Simulation summary

r2SCAN+rVV10 predicts that LiTlO2 (R-3m) has a density of 6.84 g/cm³, an energy above competing phases of 515 meV/atom and a cohesive energy of 3.22 eV/atom.